YCrF6 [No. 148]
functional: r²SCAN
density: 3.50 g/cm³
energy above competing phases: 44 meV/atom
cohesive energy: 5.36 eV/atom

Nd7B8C8Te2SeS2 [No. 1]
functional: r²SCAN+rVV10
mean surface energy of the equilibrium shape: 0.63 J/m²
share of the equilibrium shape on its main form of face: 70 %
flatness of the equilibrium shape: 5.1
elongation of the equilibrium shape: 1.01
sphericity of the equilibrium shape: 0.61
formation energy of a 5 nm particle: -0.836 eV per atom

Zn2NiRe2TeO14 [No. 163], (0001)-oriented surface
functional: HSE06, as a correction to r²SCAN+rVV10
ionisation energy by HSE06: 10.17 eV
electron affinity by HSE06: 7.36 eV

DyMoO4Br [No. 2]
functional: r²SCAN+rVV10
volume: 17 Å³ per atom

Sm3Sc(HO2)(SeO4)4(OH)3·4H2O [No. 1]
functional: HSE06
remark: 4f levels left out
computed least direct gap: 4.65 eV
computed band gap with spin-orbit coupling: 4.57 eV

Ag2CrGe8Te11 [P1], (130) surface
functional: r²SCAN
surface energy: 0.3 J/m²

InGa2AlTe4 [P3m1]
functional: the study of doping limits (r²SCAN+rVV10, against HSE06's band edges)
p-type doping limit above the valence-band top: -0.31 eV

CrSi [No. 129]
functional: PBEsol
shear modulus: 146 GPa
Young's modulus: 361 GPa
experiment: CrSi (P213): Young's modulus 269.78 GPa

LiAlSi2N4 [No. 7]
functional: HSE06
computed band gap: 6.0 eV

Na2PbS2 [No. 164]
functional: r²SCAN
volume: 24 Å³ per atom

NaPt2Al [No. 63]
functional: r²SCAN+rVV10
net moment: 0.0 μB per atom

ordered Hf0.25Ti0.75C [No. 166], (01-18)-oriented surface
functional: PBEsol
surface energy: 1.9 J/m²

Li2Mg3Hg3SiS9 [No. 8], (100)-oriented surface
functional: r²SCAN
remark: may be polar
surface energy: 0.5 J/m²

MgIn2SnAs4 [No. 82]
functional: r²SCAN+rVV10
density: 5.04 g/cm³
energy above competing phases: 4 meV/atom
cohesive energy: 3.22 eV/atom

Sc10RuRhPd6CuHg [No. 129]
functional: r²SCAN
bulk modulus: 117 GPa

Ba32Ga12O [P1]
functional: r²SCAN
energy of formation: -0.4 eV per atom

Ti4Fe3Co [No. 166], (0001)-oriented surface
functional: r²SCAN
surface energy: 2.6 J/m²

Hg4Zn3BeSe8 [C2]
functional: r²SCAN+rVV10
shear modulus: 22 GPa
Young's modulus: 58 GPa

Ta9V2S2 [I4/mmm]
functional: r²SCAN
energy of formation: -0.3 eV per atom

Li12BiNb3O16 [No. 160], (02-21)-oriented surface
functional: r²SCAN
surface energy: 0.7 J/m²

ScW2Mo [No. 216], (331)-oriented surface
functional: r²SCAN
surface energy: 2.5 J/m²

Ni5PdAl2 [No. 123], neutral missing Al atom, in the aluminum-rich limit
functional: r²SCAN
defect formation energy: 3.1 eV

SrCa3Hf4O12 [No. 146]
functional: r²SCAN
shear modulus: 87 GPa
Young's modulus: 222 GPa

tetra-auricupride (CuAu), (101)-oriented surface
functional: r²SCAN
work function: 5.0 eV

Zr24SbO47 [No. 1]
functional: r²SCAN
volume: 12 Å³ per atom

Y2NH3 [Pn-3m]
functional: r²SCAN
density: 4.36 g/cm³
energy above competing phases: 157 meV/atom
cohesive energy: 4.31 eV/atom

CuPS3 [No. 136]
functional: HSE06
volume: 22 Å³ per atom

Ti2V3C4 [C2/m]
functional: r²SCAN
bulk modulus: 235 GPa

ScTi3Ni3Pt9 [No. 12]
functional: r²SCAN
volume: 14 Å³ per atom

Pt2In3 [No. 164], (01-11)-oriented surface
functional: the study of adsorption in HSE06 (starting from r²SCAN's structures)
adsorption energy of H by HSE06: 0.04 eV
adsorption energy of S by HSE06: -0.23 eV
adsorption energy of H less that of S by HSE06: 0.27 eV

HfSnN2 [P-3m1], no spin
functional: HSE06
volume: 16 Å³ per atom

CsMg2Au4 [No. 123]
functional: PBEsol
shear modulus: 11 GPa
Young's modulus: 30 GPa